NaTa2Si2O12P (Cc, monoclinic) by r2SCAN → Bader partial charge averaged over Na sites 0.91 e, Bader partial charge averaged over Ta sites 3.16 e, Bader partial charge averaged over Si sites 3.34 e, Bader partial charge averaged over P sites 3.92 e, Bader partial charge averaged over O sites -1.49 e
SnScNi2O6 (R3, rhombohedral) by r2SCAN+U → Bader partial charge averaged over Ni sites 1.38 e, Bader partial charge averaged over Sc sites 2.13 e, Bader partial charge averaged over Sn sites 2.55 e, Bader partial charge averaged over O sites -1.24 e
In3Au3Sr (Pmmn, orthorhombic) by r2SCAN → Bader partial charge averaged over Sr sites 1.46 e, Bader partial charge averaged over Au sites -0.97 e, Bader partial charge averaged over In sites 0.48 e
NiVSe3 (Ama2) by r2SCAN+rVV10 → Bader partial charge averaged over Ni sites 0.32 e, Bader partial charge averaged over V sites 1.38 e, Bader partial charge averaged over Se sites -0.57 e
Pd2CuGe4 (R-3m) by r2SCAN → Bader partial charge averaged over Pd sites -0.49 e, Bader partial charge averaged over Cu sites -0.02 e, Bader partial charge averaged over Ge sites 0.25 e
K3Rb3Te4S2 (P-62m, hexagonal) by r2SCAN+rVV10 → Bader partial charge averaged over Rb sites 0.78 e, Bader partial charge averaged over K sites 0.82 e, Bader partial charge averaged over Te sites -0.78 e, Bader partial charge averaged over S sites -0.82 e
Ru3Co (P-6m2, hexagonal) by r2SCAN → Bader partial charge averaged over Co sites 0.16 e, Bader partial charge averaged over Ru sites -0.05 e
Al4GaCu3Y2 (P-4m2, tetragonal) by r2SCAN → Bader partial charge averaged over Y sites 1.66 e, Bader partial charge averaged over Cu sites -2.08 e, Bader partial charge averaged over Ga sites -1.43 e, Bader partial charge averaged over Al sites 1.09 e
IrScGe (P4/nmm, tetragonal) by r2SCAN → Bader partial charge averaged over Sc sites 1.58 e, Bader partial charge averaged over Ir sites -1.07 e, Bader partial charge averaged over Ge sites -0.51 e
Pt6PdSr3B2 (R-3m, rhombohedral) by r2SCAN → Bader partial charge averaged over Sr sites 1.38 e, Bader partial charge averaged over Pd sites -0.51 e, Bader partial charge averaged over Pt sites -0.71 e, Bader partial charge averaged over B sites 0.32 e
Rh2MgSb (I4/mmm, tetragonal) by r2SCAN → Bader partial charge averaged over Mg sites 1.62 e, Bader partial charge averaged over Rh sites -0.92 e, Bader partial charge averaged over Sb sites 0.22 e
Cs4Ca3PuCl12 (Im-3m) by r2SCAN+U → Bader partial charge averaged over Cs sites 0.89 e, Bader partial charge averaged over Ca sites 1.60 e, Bader partial charge averaged over Pu sites 1.58 e, Bader partial charge averaged over Cl sites -0.83 e
In3GeO6 (Cmc21, orthorhombic) by r2SCAN → Bader partial charge averaged over In sites 1.83 e, Bader partial charge averaged over Ge sites 2.33 e, Bader partial charge averaged over O sites -1.30 e
AuMo4Nb5 (P4/mmm, tetragonal) by r2SCAN → Bader partial charge averaged over Nb sites 0.70 e, Bader partial charge averaged over Mo sites -0.56 e, Bader partial charge averaged over Au sites -1.25 e
scheelite-type AgIO4 by r2SCAN → Bader partial charge averaged over Ag sites 0.86 e, Bader partial charge averaged over I sites 3.32 e, Bader partial charge averaged over O sites -1.04 e
IrRh6V2 (C2/m, monoclinic) by r2SCAN → Bader partial charge averaged over V sites 1.27 e, Bader partial charge averaged over Rh sites -0.32 e, Bader partial charge averaged over Ir sites -0.60 e